Simulation summary

[PBEsol+DMFT] Co6Ru (R-3): largest lasting moment of a d shell in the paramagnet = 0.679 μB, largest instantaneous moment of a d shell = 1.617 μB, mass enhancement of the quasiparticles = 2.108
[PBEsol+DMFT] AgMnZn (P4/nmm), (100)-oriented surface, 4.2 Å thick layer (remark: doubtful: the cell's symmetry or starting geometry may have kept it from a lower structure): largest lasting moment of a d shell in the paramagnet = 1.681 μB, largest instantaneous moment of a d shell = 2.515 μB, mass enhancement of the quasiparticles = 2.726
[PBEsol+DMFT] cinnabar-type HgTe, substitutional Co impurity at the Hg site (CoHg), 16.7% Co-doped: largest lasting moment of a d shell in the paramagnet = 0.395 μB, largest instantaneous moment of a d shell = 1.370 μB
[PBEsol+DMFT] GaMo2W (P42/mmc): largest lasting moment of a d shell in the paramagnet = 0.000 μB, largest instantaneous moment of a d shell = 1.751 μB, mass enhancement of the quasiparticles = 1.069